DFT results

We ran r²SCAN+D3(BJ) on the point defect Nb_Ta (site 1 of 3) in hexagonal TaSe2 in P-6m2, No. 187 (sublattice concentration 1/12) and found that its unit-cell edge length a is 3.448 Å, its lattice parameter c is 25.63 Å, its mean distance between the dopant and its 6 nearest neighbours is 2.599 Å and its relative change in mean atomic volume is -0.026 %.
We ran HSE06 on the neutral point defect V_S in hexagonal Ti4SiC2S in P-6m2, No. 187 (32 atoms per supercell) and found that its mean density of states in a window of roughly ±0.4 eV centred on EF is 0.326 states/eV per atom.
We ran HSE06 on monoclinic ZnAu2F8 in P21/c, No. 14 and found that its calculated width of the largest electronic gap close to EF is 4.120 eV and its calculated gap between the highest occupied and lowest unoccupied levels is 4.120 eV.
We ran HSE06+D3(BJ) on monoclinic TaSn3S4Se4 in Pm, No. 6 and found that its calculated energy band gap is 0.00 eV.
We ran vdW-DF2 on the (110) face of tetragonal AgZnTe2 in I-42d, No. 122 (slab thickness = 8.8 Å) (remark: doubtful: it includes the strain energy of another functional's geometry) and found that its E_surf is 0.29 J m-2.
When BaCu2In in R-3m is calculated with HISS+SOC, the mean density of states in a window of roughly ±0.2 eV centred on EF is 0.483 states/eV per atom and the mean Fermi velocity ⟨vF⟩ is 6.180 10⁵ m/s.
We ran WC on the (010) surface of CsCNSe in Pnma (12.7 Å film) and found that its electron affinity (EA) is 1.07 eV.
When the neutral point defect Ba_i in tetragonal Ba2Mg4GaSn3 in P-4m2, No. 115 (30 atoms per supercell) is calculated with PBEsol, the mean density of states in a window of roughly ±0.4 eV centred on EF is 0.276 states/eV per atom.